Calculated properties

compound & case & theory & remark & minimum adsorbate–surface H–Si distance [Å] & minimum adsorbate–surface H–Ti distance [Å] \\
\hline
atomic H adsorbed on Si-terminated C54-TiSi2(111) precovered with 10.3 CH3 per nm² & 1.36 nm² of surface per periodic cell & rev-vdW-DF2 & the surface itself rearranges; the layer rearranges into a lower form than its reference; the layer has a lower arrangement that the search missed; may include a further rebuilding of the surface & 1.60 & 1.89 \\